Calculated properties

[RPBE] Sn2Ge2TeSe3, two-dimensional (2D) nanosheet (remark: doubtful: it includes the strain energy of another functional's geometry): mixing energy relative to isostructural SnGeSe2 and SnGeTe2 sheets = 19.87 meV atom⁻¹